First-principles data

When a cubic SrTiO3(100)/tetragonal BiOI(001) stack is calculated with r²SCAN+rVV10, the W_sep is 0.405 J m-2, the smallest cross-interface atomic separation is 3.15 Å and the dipole potential step across the interface is 0.773 eV. We ran r²SCAN on Hf6Al2O in Fm-3m, no. 225 and found that its formation energy is -0.80 eV atom⁻¹.